DFT results

r²SCAN-D4//ωB97X-D3(BJ) gives the reaction of TiBr4 with Si2Cl6 to form Ti(SiCl3)Br3 and SiBrCl3 in the gas phase (remark: not checked against measurements) a reaction enthalpy at 298 K of 86.9 kJ/mol.
CCSD(T)//ωB97X-D3(BJ) gives the gas-phase reaction Al(CH3)3 + Si(NH2)4 → Al(CH3)2(NH2) + Si(CH3)(NH2)3 (second reactant: a molecular model of an amino group; surface modeled: silicon nitride) (remark: not checked against measurements) a reaction enthalpy at 298 K of -31.0 kJ/mol.
CCSD(T)//ωB97X-D3(BJ) predicts that the insertion TiBr4(g) + SiF2(g) → Ti(SiBrF2)Br3(g) (remark: the same calculation in ωB97M-V missed its lab check on transition metals' reaction enthalpies) has a reaction enthalpy at 298 K of -55.9 kJ/mol.
r²SCAN+rVV10//PBE0-D3(BJ) predicts that the gas-phase reaction Al(CH3CH2CH2CH2)(CH3)2 → AlH(CH3)2 + CH3CH2CHCH2 (remark: the same calculation in ωB97M-V missed its lab check) has a reaction enthalpy at 298 K of 123.0 kJ/mol.
ωB97M(2)//PBE0-D3(BJ) predicts that the gas-phase reaction HfH4 + H2S → HfH3(SH) + H2 (remark: not checked against measurements) has a reaction enthalpy at 298 K of -145.5 kJ/mol.
ωB97M-V//ωB97X-D3(BJ) predicts that the gas-phase ligand-exchange reaction GeCl4 + SiH(CH3)3 → GeHCl3 + SiCl(CH3)3 (remark: not checked against measurements) has a reaction enthalpy at 298 K of -57.0 kJ/mol, a Gibbs energy of reaction at 100 °C and 1 bar of -61.7 kJ/mol, a Gibbs energy of reaction at 200 °C and 1 bar of -63.1 kJ/mol, a Gibbs energy of reaction at 300 °C and 1 bar of -64.5 kJ/mol and a Gibbs energy of reaction at 400 °C and 1 bar of -65.9 kJ/mol.
CCSD(T)//PBE0-D3(BJ) predicts that the gas-phase reaction GeCl3(NHtBu) → GeCl3(NH2) + Me2C=CH2 (remark: not checked against measurements) has a reaction enthalpy at 298 K of 69.8 kJ/mol.
ωB97M(2)//PBE0-D3(BJ) gives the gas-phase reaction ZrCl3(NHiPr) → ZrCl3(NH2) + propene (remark: not checked against measurements) a reaction enthalpy at 298 K of 83.0 kJ/mol.
PBE0-D3(BJ)//ωB97X-D3(BJ) predicts that the gas-phase reaction NH3 + SiCl(OSiH3)3 → HCl + Si(NH2)(OSiH3)3 (second reactant: a molecular model of a chloride; surface modeled: silica) (remark: not checked against measurements) has a reaction enthalpy at 298 K of 31.6 kJ/mol.
rev-vdW-DF2//PBE0-D3(BJ) gives the gas-phase reaction Hf(CH3O)(MeCp)2(CH3) → Hf(HCHO)(MeCp)2 + CH4 (remark: not checked against measurements) a reaction enthalpy at 298 K of 92.3 kJ/mol.
RPBE//PBE0-D3(BJ) gives the gas-phase reaction Nb((CH3)3CN)(N(CH3)2)3 → Nb((CH3)3CN)(CH3NCH2)(N(CH3)2) + HN(CH3)2 (remark: not checked against measurements) a reaction enthalpy at 298 K of 174.0 kJ/mol.
RPBE//PBE0-D3(BJ) predicts that the gas-phase reaction Rh(CH2CHCH2)3 → Rh(CH2CHCH2) + CH2CHCH2CH2CHCH2 (remark: not checked against measurements) has a reaction enthalpy at 298 K of 152.0 kJ/mol.
PBE0-D3(BJ)//ωB97X-D3(BJ) gives the gas-phase ligand exchange Nb(N(CH3)2)5 + AlH3 → NbH(N(CH3)2)4 + AlH2(N(CH3)2) (remark: not checked against measurements) a reaction enthalpy at 298 K of -42.8 kJ/mol.
CCSD(T)//PBE0-D3(BJ) gives the gas-phase reaction AsH2(OEt) → AsH3 + MeCHO (remark: not checked against measurements) a reaction enthalpy at 298 K of 38.5 kJ/mol.
ωB97M(2)//PBE0-D3(BJ) gives the gas-phase reaction TeHF → Te + HF (remark: not checked against measurements; spin-orbit coupling is treated only roughly) a reaction enthalpy at 298 K of 45.9 kJ/mol.
PBE0-D3(BJ)//ωB97X-D3(BJ) gives the bimolecular gas-phase abstraction step H + ReCl5 → ReCl4 + HCl (remark: the same calculation in ωB97M-V missed its lab check on transition metals' reaction enthalpies; strong spin-orbit coupling is left out) a reaction enthalpy at 298 K of -157.8 kJ/mol.
r²SCAN-D4//ωB97X-D3(BJ) (ωB97X-V for some structures) predicts that the gas-phase oxidative addition Ru(C6H6) + NH3 → RuH(C6H6)(NH2) (remark: the same calculation in ωB97M-V missed its lab check on transition metals' reaction enthalpies) has a reaction enthalpy at 298 K of -192.7 kJ/mol.
PBE0-D3(BJ) predicts that the gas-phase reaction ZnHMe → Zn + CH4 (remark: not checked against measurements) has a reaction enthalpy at 298 K of -34.3 kJ/mol and a reaction entropy at 298 K and 1 bar of 94 J/(mol K).
PBE0-D3(BJ) predicts that the gas-phase reaction BCl2(OMe) → BHCl2 + HCHO (remark: not checked against measurements) has a reaction enthalpy at 298 K of 231.7 kJ/mol and a reaction entropy at 298 K and 1 bar of 153 J/(mol K).
ωB97M-V//ωB97X-D3(BJ) gives the gas-phase reaction Al(CH3)3 + Si(O)(OSiH3)3 → Al(CH2)(CH3)2 + Si(OH)(OSiH3)3 (second reactant: a molecular model of a non-bridging oxygen, which is an Si-O radical; surface modeled: silica) (remark: not checked against measurements; the pair has a much lower bound form, so the molecule may stay on the site instead) a reaction enthalpy at 298 K of -97.0 kJ/mol, a Gibbs energy of reaction at 100 °C and 1 bar of -97.2 kJ/mol, a Gibbs energy of reaction at 200 °C and 1 bar of -98.3 kJ/mol, a Gibbs energy of reaction at 300 °C and 1 bar of -99.6 kJ/mol and a Gibbs energy of reaction at 400 °C and 1 bar of -101.2 kJ/mol.
ωB97M(2)//PBE0-D3(BJ) predicts that the gas-phase reaction Zn(iBu)2 → ZnH(iBu) + Me2C=CH2 (remark: not checked against measurements) has a reaction enthalpy at 298 K of 94.6 kJ/mol.
CCSD(T)//PBE0-D3(BJ) gives the gas-phase reaction SiH3(OiPr) → SiH2 + iPrOH (remark: not checked against measurements) a reaction enthalpy at 298 K of 312.7 kJ/mol.
PW6B95-D3(BJ)//ωB97X-D3(BJ) predicts that the gas-phase reaction C6H5NH2 + Si(CH3)(OSiH3)3 → CH4 + Si(OSiH3)3(NHC6H5) (second reactant: a molecular model of a methyl; surface modeled: a low-k organosilicate) (remark: not checked against measurements) has a reaction enthalpy at 298 K of -73.1 kJ/mol.
r²SCAN-D4//PBE0-D3(BJ) predicts that the gas-phase reaction AlMe2Cl + H2O → AlMe2(OH) + HCl (remark: not checked against measurements) has a reaction enthalpy at 298 K of 29.2 kJ/mol.